Ga5AlP6 in P3m1, No. 156, +0.5% uniaxial strain along [1-100]; GFN1-xTB (tight binding); energy relative to the unstrained cell: 0.179 meV/atom; uniaxial stress, positive in tension: 0.516 GPa
ScPb2TaO6 in Amm2, No. 38, +3.6% biaxial strain in the (010) plane, other dimensions held; PBEsol; energy relative to the unstrained cell: 26.93 meV/atom; mean in-plane stress, positive in tension: 7.897 GPa
SnGeS2Se2, 2D sheet, +2% uniaxial strain along a shortest lattice vector, other dimensions held; MACE-MPA-0 (machine-learned potential); energy relative to the unstrained cell: 2.830 meV/atom; uniaxial stress, positive in tension: 1.129 N/m
Mn2SeTe in R-3m, No. 166, +1.2% shear strain between [11-20] and [1-100]; PET-OMat-S (machine-learned potential); energy relative to the unstrained cell: 0.236 meV/atom; shear stress: 0.298 GPa
ScGaN2 in R-3m, +0.5% biaxial strain in the (0001) plane; PET-OMat-S (machine-learned potential); energy relative to the unstrained cell: 0.760 meV/atom; mean in-plane stress, positive in tension: 2.280 GPa
GaB2N2As in Cm, +2.4% biaxial strain in the (001) plane; LDA; energy relative to the unstrained cell: 13.29 meV/atom; mean in-plane stress, positive in tension: 8.966 GPa
Pb8S7Se in P2/m, No. 10, -1.5% biaxial strain in the (001) plane; r²SCAN; energy relative to the unstrained cell: 3.263 meV/atom; mean in-plane stress, positive in tension: -1.278 GPa
AlTaO4 in C2/m, No. 12, -2.25% uniaxial strain along [010], other dimensions held; PET-MAD-S 1.6 (machine-learned potential); energy relative to the unstrained cell: 7.056 meV/atom; uniaxial stress, positive in tension: -8.779 GPa